{"compound": "Y3Ru2Zn(110) surface", "space_group": "P4/mmm", "system": "9.6 Å film", "method": "GAM", "WF [eV]": 3.43}